When a calcium atom occupying a nickel lattice site (Ca$_\text{Ni}$) in Ni2 Si1 (Pnma) (most stable of the symmetry-inequivalent sites) is calculated with PBEsol on r2SCAN geometries (remark: not checked against measurements), the solution energy (against bulk Ca and bulk Ni) is 2.75 eV. We ran G0W0@ωB97X-D3(BJ)//ωB97X-D3(BJ) on gaseous SnFCl3 (name: trichlorofluorotin) (remark: not checked against measurements) and found that its binding energy of occupied level 8 (counted from the highest, with levels of like energy grouped) is 26.5 eV and its binding energy of occupied level 9 (counted from the highest, with levels of like energy grouped) is 36.2 eV. When the chlorine-selenium pair (Cl$_\text{i}$–Se$_\text{Si}$) in Si (spin-polarized, total moment 0 μB at charge state +1 and 1 μB at charge state 0) is calculated with HISS (remark: it has rearranged away from the named sites; depends on the cell's size; this method missed its lab check), the transition level above valence band (+1/0) is 1.36 eV and the transition level below conduction band (+1/0) is 0.06 eV. We ran DD-r2SCAN on Sr on La's site in hexagonal La2O3 (P-3m1) (net spin 1 μB at charge 0 and 0 μB at charge -1) (remark: the same atoms are lower as another defect; from an extrapolated curve; such values missed their lab check) and found that its relaxation energy (charge 0, from the geometry of charge -1) is 1.03 eV and its Huang Rhys factor (charge 0, from the geometry of charge -1) is 38. When interstitial H in 3C-SiC (F-43m) (net spin 1 μB at charge 0 and 0 μB at charge -1, in a metastable form at charge 0) is calculated with HISS (remark: one charge is never the lowest (negative U); such barriers missed their lab check, and real ones can be far lower), the classical capture barrier from the configuration-coordinate curves (electron capture at charge 0) is 0.40 eV, the Marcus capture barrier (electron capture at charge 0) is 0.30 eV and the Marcus capture barrier (hole capture at charge -1) is 0.21 eV. When Zr(OH)$_{3}$–OZr(OH)$_{3}$ + H$_{3}$O⁺(aq) (Zr–O acid hydrolysis, ZrO$_{2}$ cluster model) (3 more waters included explicitly, 1 mol dm⁻³ etchant, proceeds by hydrolysis) is calculated with ωB97M-V/C-PCM//B3LYP-D4 (remark: this method missed its lab check; the change with temperature is unreliable; the metal has fewer neighbors than in many solids, so may react far more easily than its film; the metal may hold too few waters; ωB97M-V's barriers on metals are below measured ones; forms with a further bridge, which can be much lower, were left out), the log10 of the Eyring rate per bond in s⁻¹ (80 °C, 1 mol/L of etchant) is 4.0 and the log10 of the Eyring rate per bond in s⁻¹ (160 °C, 1 mol/L of etchant) is 5.4. We ran r2SCAN+rVV10 on the band of the symmetric Mo-Cl stretch of Cl bonded to three Mo (mixed with the symmetric W-Cl stretch of Cl bonded to Mo and W; one mode per cell) at the reacting site after the step WCl5 → WCl4* + Cl* on adsorbate-free Mo(110) (cell area 1.1 nm²) (remark: such values missed their lab check in r2SCAN+rVV10; the product may have lower forms) and found that its harmonic wavenumber is 301 cm-1. We ran ωB97X-D3(BJ) on the pre-reaction complex of the gas-phase protolysis HfF$_{4}$ + HN(CH$_{3}$)$_{2}$ → Hf(N(CH$_{3}$)$_{2}$)F$_{3}$ + HF (singlet spin state) and found that its H-F distance (bond that the reaction forms) is 2.85 Å and its H-F Mayer bond order (bond that the reaction forms) is 0.00. When a Ti atom (in C12H21O5Ti; bonded to 2 O and 3 C, and to O of the surface) of the adsorbed product of the step O-Ti(C5Me5)(OMe)2* + O3 → O-Ti(OMe)2(C5Me5O3)* (earlier: Ti(C5Me5)(OMe)3 binds at O-H and loses OMe as MeOH) on hydroxylated α-cristobalite SiO$_{2}$(101) (single silanols, 4.9 OH/nm²) (adsorbate coverage of 0.61 per nm²) is calculated with PBEsol ΔSCF on r2SCAN+rVV10 geometries (remark: not checked against measurements; the product may have lower forms; less sure for a transition metal in a compound), the core-level Ti 2p3/2 binding-energy shift (relative to Ti bonded to 3 O and 5 C in gaseous Ti(C5Me5)(OMe)3) is 0.85 eV. When Pt at the coincidence interface of Ru(0001) with β-Si$_{3}$N$_{4}$(0001) (one solute atom per 1.58 nm², with Si$_{3}$N$_{4}$ strained 2.6% and 2.6% to fit a 25:3 surface-cell match at 30° rotation) is calculated with r²SCAN (remark: not checked against measurements; an idealized interface, with no sites tried inside the Si3N4), the segregation energy from a substitutional site in bulk Ru (negative if bound) (most stable site) is -0.75 eV. We ran r²SCAN on an O atom (bonded to 2 In and 1 Ga; 2.87 Å from the defect) (the higher in shift of 2 such) at interstitial H (charge -1; as H on metal; nearest metals Ga at 1.6 Å, In at 2.1 Å, In at 2.6 Å, In at 3.2 Å and In at 3.5 Å) in amorphous indium gallium oxide with an atomic In:Ga ratio of 2:1 (remark: not checked against measurements; a learned potential made the glass; usually not the lowest form at this charge; without the cell's charged background, about 0.2 eV higher per unit of positive charge; with the core hole its sign may differ) and found that its initial-state O 1s binding-energy shift (relative to its element's mean in the defect-free film) is -0.05 eV and its initial-state O 1s binding-energy shift (relative to the same atom without the defect) is -0.11 eV. We ran HSE06 on interstitial O near the interface of amorphous SiO$_{2}$ on amorphous InGaZnO$_{4}$ (model 2) (within amorphous SiO$_{2}$, 1.9 Å off interface 2, attached to 1 O in charge state q = +1, to 1 In and 1 Si in charge state q = -2) (remark: one site in one model; the defect moves or rebonds away from this site; this method missed its lab check) and found that its isotropic O-17 hyperfine coupling of the atom with the most spin (charge state -1) is -53.6 MHz.